First-principles data

crystal; case; functional; remark; result
hydrogen-passivated (2×1) reconstruction of the silicon (001) surface, outside the reaction site; "reaction SnH4(g) → SnH3* + H* (dissociative adsorption; SnH3 goes to the Ge atom and H to the Si atom) at the two atoms of one dimer (bare Si and bare Ge), surface cell area 2.36 nm²"; transition-state theory on r²SCAN+rVV10; this method missed its lab check on barriers; "log10 of the rate of crossing the barrier in s⁻¹ (from the gas at 1 Torr, per free site, 1000 °C) 4.4; log10 of the rate constant of crossing the barrier in s⁻¹ (from the adsorbed state, 400 °C) 11.9; log10 of the rate constant of crossing the barrier in s⁻¹ (from the adsorbed state, 600 °C) 12.0; log10 of the rate constant of crossing the barrier in s⁻¹ (from the adsorbed state, 800 °C) 12.1; log10 of the rate constant of crossing the barrier in s⁻¹ (from the adsorbed state, 1000 °C) 12.1"
dimer-reconstructed Si(100)-(2×1) surface with each dimer atom capped by one Cl; etch step H(g) → H (on its neighbour Si), with the surface's Si-Si parted (the first reaction of H• near the Si-Si back bond of (*Si)2(*SiCl)SiCl), surface unit cell of 1.18 nm²; transition-state theory on RPBE//r²SCAN+rVV10; "r2SCAN+rVV10 missed its lab check on barriers; a lower path may exist; another bond may react more easily; semilocal DFT tends to lower or remove radicals' barriers; the saddle may be that of another motion"; "log10 of the rate of crossing the barrier in s⁻¹ (from the gas at 1 Torr, per free site, 25 °C) 1.6; log10 of the rate of crossing the barrier in s⁻¹ (from the gas at 1 Torr, per free site, 250 °C) 3.2; log10 of the rate of crossing the barrier in s⁻¹ (from the gas at 1 Torr, per free site, 600 °C) 4.1"
H-covered (112̄0) surface of 4H-SiC; reaction SiH2(g) + H* → SiH3* (insertion in a surface bond) at a surface Si atom, surface cell area 1.07 nm²; transition-state theory on RPBE//r²SCAN+rVV10; "not checked against measurements; a structure isn't fully relaxed"; "log10 of the rate of crossing the barrier in s⁻¹ (from the gas at 1 Torr, per free site, 1100 °C) 3.6; log10 of the rate of crossing the barrier in s⁻¹ (from the gas at 1 Torr, per free site, 1350 °C) 3.5; log10 of the rate of crossing the barrier in s⁻¹ (from the gas at 1 Torr, per free site, 1600 °C) 3.5"
hydroxylated MgO(111), with 13.1 bridging OH per nm²; etch step *Mg + *OH + HCl(g) → *Mg-Cl + H2O(g) (HCl turning OH into H2O), 0.91 nm² supercell; transition-state theory on HSE06-D3(BJ)//r²SCAN+rVV10; "not checked against measurements; a barrierless path may exist; a higher saddle may lie on the way; the saddle covers only a later part of the step; the saddle may be that of another motion"; "log10 of the rate of crossing the barrier in s⁻¹ (from the gas at 1 Torr, per free site, 600 °C) 4.7; log10 of the rate constant of crossing the barrier in s⁻¹ (from the start of the path, 25 °C) -1.8; log10 of the rate constant of crossing the barrier in s⁻¹ (from the start of the path, 250 °C) 4.8; log10 of the rate constant of crossing the barrier in s⁻¹ (from the start of the path, 600 °C) 8.3"